Computed values

At the DFT (r2SCAN) level, Zr3SnO8 (P-43m) shows a phonon frequency ω of the mode with the highest Raman intensity of 151 cm-1, a percentage share of the strongest Raman line in the spectrum's area of 59, an absolute Raman efficiency of the dominant peak of 770 ×10⁻⁹ per cm per sr, a Raman scattering efficiency integrated over the whole spectrum of 1300 ×10⁻⁹ per cm per sr and an average electronic dielectric constant of 5.00.